Crystal; Case; Theory; Remark; Ionisation energy from the bulk band edge (mean of both faces) [eV]
free-standing (100) slab of monoclinic (P21/c) Hf0.5Zr0.5O2 with 6 cation layers; interleaved Hf and Zr planes, each face modified by 1 replacement(s) of one O with 2 F per 27 Å² cell; HSE06 on r2SCAN+rVV10 geometries; "this method missed its lab check; the k-mesh can miss a band edge"; 9.86
anatase TiO2 (100) (bulk I41/amd, free-standing slab, 8 cation layers); 2×1 slab model with a 72 Å² cross section, 4 NH3 added to each of its two faces; one-shot HSE06 on r2SCAN+rVV10 orbitals and geometries; "this method missed its lab check; sensitive to the arrangement of H; the k-mesh can miss a band edge"; 5.57